According to PET-OMat-S (machine-learned potential), Al1 K1 Mo2 O8 (P-3m1) (+1.2% equibiaxial strain in (0001)) has a strain energy E_s of 2.292 meV/atom and an average in-plane stress (tensile positive) of 1.832 GPa.